Computed values

A Zn atom (neighbours O at 2.03, 2.04, 2.07 and 2.22 Å; H at 1.71 Å; nearest metal Zn at 3.08 Å; 1.71 Å from the defect) at interstitial H (charge -1; as H on metal; nearest metals Zn at 1.7 Å, In at 1.9 Å, Zn at 2.6 Å, Zn at 3.4 Å and Ga at 3.4 Å) in amorphous InGaZnO$_{4}$ was studied in r²SCAN (remark: not checked against measurements; a learned potential made the glass; usually not the lowest form at this charge; without the cell's charged background, about 0.2 eV higher per unit of positive charge; with the core hole its sign may differ), where its Zn 1s BE shift (initial state only) vs. mean Zn BE of the defect-free film equals 0.39 eV and its change in the atom's initial-state Zn 1s binding energy on introducing the defect equals 0.42 eV.